With r2SCAN+rVV10 with HSE06 band edges, we obtain for a SnS2/TeO2 heterobilayer (remark: this method failed a lab check: barrier for holes) a valence band step from SnS2 to TeO2 of 0.753 eV.
With r2SCAN, we obtain for Sr3Mo4O12 [Im-3m] an average volume per atom of 13 Å³/atom.
Calculations on the Fm-3m Li2S(110)/F-43m ZnSe(110) interface with r2SCAN+rVV10 yield a work of separation W_sep of 1.11 J m-2, a minimum interfacial distance of 2.38 angstrom and an interface dipole Δ of -1.29 eV.
Calculations on WAlO4 [C2/m] with r2SCAN yield a bulk elastic modulus of 266 GPa.